compound; space group; method; remark; result
trigonal PbSi₅C₆; P3m1; PET-OMat-S (machine-learned potential); without LO-TO splitting; highest zone-center phonon frequency 918 cm⁻¹
monoclinic HfZrTi₂S₈; Pm; GW (G0W0@PBE); -; calculated band gap 1.2 eV